Calculations on V4Pd5Pt3 in C2 (+3% biaxial strain in the (001) plane) with r2SCAN (remark: doubtful) yield a total energy per atom referenced to zero strain of 18.65 meV atom⁻¹.
With PET-OMat-S (machine-learned potential), we obtain for Cs₂KTiF₆ in Fm3̄m, #225 (-0.75% equibiaxial strain in (111)) a total energy per atom referenced to zero strain of 0.309 meV atom⁻¹ and a mean in-plane stress σ∥ (positive = tensile) of -0.340 GPa.
Calculations on indium(I) bromide (InBr) in Cmcm, #63 (-1.5% equibiaxial strain in (010)) with PET-OMAD-S+D3(BJ) (machine-learned potential) yield a total energy per atom referenced to zero strain of 1.959 meV atom⁻¹ and a mean in-plane stress σ∥ (positive = tensile) of -0.761 GPa.
Calculations on RuAl2 in Fddd (+3.6% uniaxial strain along [010]) with PBEsol yield a total energy per atom referenced to zero strain of 15.28 meV atom⁻¹ and a σ (uniaxial, tension positive) of 9.485 GPa.
With MACE-MPA-0 (machine-learned potential), we obtain for Zr₅Cu₃ in P4/mmm, #123 (+1.5% biaxial strain in (001), no Poisson relaxation) a total energy per atom referenced to zero strain of 6.007 meV atom⁻¹ and a mean in-plane stress σ∥ (positive = tensile) of 3.325 GPa.
With SevenNet-l3i5 (machine-learned potential), we obtain for GdMn₂Si₂ in I4/mmm, #139 (-0.8% equibiaxial strain in (001)) a total energy per atom referenced to zero strain of 1.400 meV atom⁻¹ and a mean in-plane stress σ∥ (positive = tensile) of -1.777 GPa.
With r2SCAN+D3(BJ), we obtain for Sn2S3Se in P3m1 (+3% biaxial strain in the (0001) plane, other dimensions held) a total energy per atom referenced to zero strain of 19.69 meV atom⁻¹ and a mean in-plane stress σ∥ (positive = tensile) of 4.224 GPa.
With EAM (force field), we obtain for W3Pt in Pm-3n (+2% biaxial strain in the (001) plane) a total energy per atom referenced to zero strain of 23.30 meV atom⁻¹ and a mean in-plane stress σ∥ (positive = tensile) of 11.06 GPa.